Simulation summary

crystal, symmetry, case, theory, result
CuTi2, #139, "point defect Mo_Ti, sublattice concentration 1/18", DFT-r2SCAN, lattice parameter a 2.918 Å; unit cell dimension c 10.70 Å; avg. dopant–NN distance (12 neighbors) 2.799 Å; relative change in volume per atom -0.386 %
TaRbCs2O8, #121, "point defect As_O (7-fold site), sublattice concentration 1/16", DFT (LDA), substitution energy 2.61 eV